Simulation summary

Formula; Space group; Case; Method; Remark; Result
ordered CdAl0.5Ga1.5Se4; #5; -; TPSS; doubtful: it includes the strain energy of another functional's geometry; formation enthalpy -0.7 eV/atom
α-quartz germanium(IV) oxide(0001) surface; #152; 9.6 Å film; PW91; -; ionization potential 8.1 eV
PtNiAl2; I4/mmm; -; SevenNet-0 (machine-learned potential); without LO-TO splitting; highest optical phonon frequency at Γ 312 cm^-1
BeOs2Si(110) surface; #225; 8.1 Å film; revPBE; doubtful: it includes the strain energy of another functional's geometry; surface energy γ 2.2 J m⁻²